{"compound": "hexagonal VIr3", "space_group": "P63/mmc", "system": "(0001) surface plane, 8.6 Å thick", "method": "r²SCAN", "electron work function [eV]": 5.47}
{"compound": "Ba2Cd", "space_group": "I4/mmm", "system": "(110) surface, 11.9 Å film", "method": "GGA-PBEsol", "electron work function [eV]": 2.53}